Calculated properties

[optB88-vdW//rev-vdW-DF2] reaction Mo(N(CH3)2)4(g) + 2 SiH4(g) → MoSi2(s) + 4 HN(CH3)2(g) + 2 H2(g) (remark: this method missed its lab check, putting depositions too far uphill): reaction energy without zero-point or thermal corrections = -2.69 eV, Gibbs free energy of reaction at 200 °C and 1 bar partial pressure of each gas = -4.29 eV, Gibbs free energy of reaction at 300 °C and 1 bar partial pressure of each gas = -4.68 eV, Gibbs free energy of reaction at 400 °C and 1 bar partial pressure of each gas = -5.06 eV
[RPBE//rev-vdW-DF2] reaction NiCp(NO)(g) + 23/4 O2(g) → Ni(s) + 5 CO2(g) + 1/2 N2(g) + 5/2 H2O(g) (remark: this method missed its lab check, putting depositions too far uphill): reaction energy without zero-point or thermal corrections = -25.85 eV, Gibbs free energy of reaction at 200 °C and 1 bar partial pressure of each gas = -26.38 eV, Gibbs free energy of reaction at 300 °C and 1 bar partial pressure of each gas = -26.53 eV, Gibbs free energy of reaction at 400 °C and 1 bar partial pressure of each gas = -26.68 eV
[optB88-vdW//rev-vdW-DF2] reaction CoCp(CO)2(g) + 5 O2(g) → Co(s) + 5 CO2(g) + 2 CO(g) + 5/2 H2(g) (remark: this method missed its lab check, putting depositions too far uphill): reaction energy without zero-point or thermal corrections = -18.79 eV, Gibbs free energy of reaction at 200 °C and 1 bar partial pressure of each gas = -21.17 eV, Gibbs free energy of reaction at 300 °C and 1 bar partial pressure of each gas = -21.59 eV, Gibbs free energy of reaction at 400 °C and 1 bar partial pressure of each gas = -22.01 eV
[optB88-vdW//rev-vdW-DF2] reaction Ti(N(CH3)2)3Cp(g) + SiCl4(g) → TiSi(s) + 4 C2H4(g) + 3 HCN(g) + 4 HCl(g) (remark: this method missed its lab check, putting depositions too far uphill): reaction energy without zero-point or thermal corrections = 11.18 eV, Gibbs free energy of reaction at 200 °C and 1 bar partial pressure of each gas = 3.66 eV, Gibbs free energy of reaction at 300 °C and 1 bar partial pressure of each gas = 2.28 eV, Gibbs free energy of reaction at 400 °C and 1 bar partial pressure of each gas = 0.91 eV
[r2SCAN+rVV10//rev-vdW-DF2] reaction 8 ZrCpCl3(g) + SiCl4(g) + 20/3 H2(g) → ZrSi(s) + 7 ZrCl4(g) + 20/3 C2H4(g) + 40/3 C2H2(g) (remark: this method missed its lab check, putting depositions too far uphill): reaction energy without zero-point or thermal corrections = 37.22 eV, Gibbs free energy of reaction at 200 °C and 1 bar partial pressure of each gas = 26.51 eV, Gibbs free energy of reaction at 300 °C and 1 bar partial pressure of each gas = 24.39 eV, Gibbs free energy of reaction at 400 °C and 1 bar partial pressure of each gas = 22.27 eV
[r2SCAN+rVV10//rev-vdW-DF2] reaction Ir(hfac)(CO)2(g) + 1/2 BH3(g) → Ir(s) + 1/2 BH2OC(CF3)(CHC(CF3)(O))(g) + 1/2 Hhfac(g) + 2 CO(g), Hhfac: hexafluoroacetylacetone (enol), hfac: hexafluoroacetylacetonate (remark: this method missed its lab check, putting depositions too far uphill): reaction energy without zero-point or thermal corrections = 0.39 eV, Gibbs free energy of reaction at 200 °C and 1 bar partial pressure of each gas = -0.74 eV, Gibbs free energy of reaction at 300 °C and 1 bar partial pressure of each gas = -0.96 eV, Gibbs free energy of reaction at 400 °C and 1 bar partial pressure of each gas = -1.18 eV
[r2SCAN+rVV10//rev-vdW-DF2] reaction 2 Co(tmeda)Cl2(g) + SiCl4(g) + 4 H2(g) → Co2Si(s) + 2 tmeda(g) + 8 HCl(g), tmeda: tetramethylethylenediamine (remark: this method missed its lab check, putting depositions too far uphill): reaction energy without zero-point or thermal corrections = 5.05 eV, Gibbs free energy of reaction at 200 °C and 1 bar partial pressure of each gas = 2.72 eV, Gibbs free energy of reaction at 300 °C and 1 bar partial pressure of each gas = 2.27 eV, Gibbs free energy of reaction at 400 °C and 1 bar partial pressure of each gas = 1.82 eV
[rev-vdW-DF2] overall deposition reaction MoOCl4(g) + 4 Al(CH3)3(g) → Mo(s) + 4 Al(CH3)2Cl(g) + CO(g) + 3 CH4(g) (remark: this method missed its lab check, putting depositions too far uphill): reaction energy without zero-point or thermal corrections = -3.91 eV, Gibbs free energy of reaction at 200 °C and 1 bar partial pressure of each gas = -5.66 eV, Gibbs free energy of reaction at 300 °C and 1 bar partial pressure of each gas = -6.02 eV, Gibbs free energy of reaction at 400 °C and 1 bar partial pressure of each gas = -6.37 eV
[optB88-vdW//rev-vdW-DF2] reaction 5 MoO2Cl2(g) + 11/2 SiH3CH3(g) → Mo5Si3(s) + 5/2 SiCl4(g) + 11/2 CO(g) + 33/2 H2(g) + 9/4 O2(g) (remark: this method missed its lab check, putting depositions too far uphill): reaction energy without zero-point or thermal corrections = 16.94 eV, Gibbs free energy of reaction at 200 °C and 1 bar partial pressure of each gas = 6.25 eV, Gibbs free energy of reaction at 300 °C and 1 bar partial pressure of each gas = 4.44 eV, Gibbs free energy of reaction at 400 °C and 1 bar partial pressure of each gas = 2.59 eV
[RPBE//rev-vdW-DF2] reaction Ti(CH3)Cl3(g) → 1/4 TiC(s) + 3/4 TiCl4(g) + 3/4 CH4(g) (remark: this method missed its lab check, putting depositions too far uphill): reaction energy without zero-point or thermal corrections = -0.76 eV, Gibbs free energy of reaction at 200 °C and 1 bar partial pressure of each gas = -0.90 eV, Gibbs free energy of reaction at 300 °C and 1 bar partial pressure of each gas = -0.92 eV, Gibbs free energy of reaction at 400 °C and 1 bar partial pressure of each gas = -0.95 eV
[RPBE//rev-vdW-DF2] reaction Co(tmeda)Cl2(g) + 3 AlH(CH3)2(g) → CoAl(s) + 2 AlH(CH3)Cl(g) + 4 C2H4(g) + 2 HCN(g) + 11/2 H2(g), tmeda: tetramethylethylenediamine (remark: this method missed its lab check, putting depositions too far uphill): reaction energy without zero-point or thermal corrections = 2.90 eV, Gibbs free energy of reaction at 200 °C and 1 bar partial pressure of each gas = -4.42 eV, Gibbs free energy of reaction at 300 °C and 1 bar partial pressure of each gas = -5.67 eV, Gibbs free energy of reaction at 400 °C and 1 bar partial pressure of each gas = -6.92 eV
[optB88-vdW//rev-vdW-DF2] 5 Ti(C6H6)2 + 2 Si2Cl6 + 6 H2 → Ti5Si4 + 10 C6H6 + 12 HCl (Ti5Si4 solid, all other species gaseous) (remark: this method missed its lab check, putting depositions too far uphill): reaction energy without zero-point or thermal corrections = 2.67 eV, Gibbs free energy of reaction at 200 °C and 1 bar partial pressure of each gas = -3.41 eV, Gibbs free energy of reaction at 300 °C and 1 bar partial pressure of each gas = -4.68 eV, Gibbs free energy of reaction at 400 °C and 1 bar partial pressure of each gas = -5.93 eV
[r2SCAN+rVV10//rev-vdW-DF2] gas–solid reaction 7 Al(CH3)3(g) + ZrF4(g) → ZrAl3(s) + 4 AlF(g) + 21 CH3(g) (remark: this method missed its lab check, putting depositions too far uphill): reaction energy without zero-point or thermal corrections = 40.29 eV, Gibbs free energy of reaction at 200 °C and 1 bar partial pressure of each gas = 27.57 eV, Gibbs free energy of reaction at 300 °C and 1 bar partial pressure of each gas = 25.31 eV, Gibbs free energy of reaction at 400 °C and 1 bar partial pressure of each gas = 23.08 eV
[RPBE//rev-vdW-DF2] the reaction Pt(MeCp)(CH3)3(g) + 41/4 O2(g) → Pt(s) + 9 CO2(g) + 11/2 H2(g) + 5/2 H2O(g) (remark: this method missed its lab check, putting depositions too far uphill): reaction energy without zero-point or thermal corrections = -40.96 eV, Gibbs free energy of reaction at 200 °C and 1 bar partial pressure of each gas = -44.53 eV, Gibbs free energy of reaction at 300 °C and 1 bar partial pressure of each gas = -45.13 eV, Gibbs free energy of reaction at 400 °C and 1 bar partial pressure of each gas = -45.75 eV
[rev-vdW-DF2] reaction 1/2 [Cu(Me-amd)]2(g) + 1/2 H2(g) → Cu(s) + HMe-amd(g), HMe-amd: N,N'-dimethylacetamidine, Me-amd: N,N'-dimethylacetamidinate (remark: this method missed its lab check, putting depositions too far uphill): reaction energy without zero-point or thermal corrections = -0.70 eV, Gibbs free energy of reaction at 200 °C and 1 bar partial pressure of each gas = -0.76 eV, Gibbs free energy of reaction at 300 °C and 1 bar partial pressure of each gas = -0.79 eV, Gibbs free energy of reaction at 400 °C and 1 bar partial pressure of each gas = -0.82 eV
[RPBE//rev-vdW-DF2] reaction Ru(acac)2(CO)2(g) + 3/2 HCHO(g) → Ru(s) + 3 C2H2(g) + 15/2 CO(g) + 11/2 H2(g), acac: acetylacetonate (remark: this method missed its lab check, putting depositions too far uphill): reaction energy without zero-point or thermal corrections = 13.98 eV, Gibbs free energy of reaction at 200 °C and 1 bar partial pressure of each gas = 2.82 eV, Gibbs free energy of reaction at 300 °C and 1 bar partial pressure of each gas = 0.86 eV, Gibbs free energy of reaction at 400 °C and 1 bar partial pressure of each gas = -1.09 eV